AgPd₆Ta (space group P4/mmm), helium interstitial defect (Heᵢ)
functional: r2SCAN
Δμ_tot of the cell upon incorporation of a single He atom: 0.00 Bohr magnetons

GdNaO₈Pd₆ (space group Pm3̄), helium interstitial defect (Heᵢ)
functional: r2SCAN
Δμ_tot of the cell upon incorporation of a single He atom: 0.01 Bohr magnetons

GaSi3C3N (space group Pm), interstitial He
functional: r2SCAN
Δμ_tot of the cell upon incorporation of a single He atom: 0.00 Bohr magnetons

ZrNb5C6 (space group C2/m), interstitial He
functional: r2SCAN
Δμ_tot of the cell upon incorporation of a single He atom: 0.00 Bohr magnetons